Computed values

When LuRb$_{3}$Br$_{4}$Cl$_{2}$ in P$\bar{1}$ is calculated with r2SCAN, the ε(0) is 6.
We ran PBEsol on CaSrNCl in R3m and found that its ε(0) is 15.
When ordered AlAs$_{0.25}$Sb$_{0.75}$ in Pmm2 is calculated with PBEsol (remark: doubtful), the ε(0) is 13.
When C (diamond, Fd-3m) is measured, the static permittivity is 5.5 (undoped). When carbon in Fd$\bar{3}$m (-3% biaxial strain in the (110) plane) is calculated with PBEsol, the ε(0) is 6.
We ran PBEsol on ScAsO$_{3}$ in R3m and found that its ε(0) is 10.
When MgY2GeN4 in I-42m is calculated with PBEsol, the ε(0) is 12.
We ran PBEsol on PtSeO4 in I-4 (remark: doubtful) and found that its ε(0) is 9.
As measured, unstrained Nb2O5 (amorphous) has a static permittivity of 40. When Nb2O5 in C2/m (+1.6% uniaxial strain along [100]) is calculated with SOGGA11 (remark: doubtful: it relaxed to a cell whose proportions differ from the given one's by over 8%), the ε(0) is 56.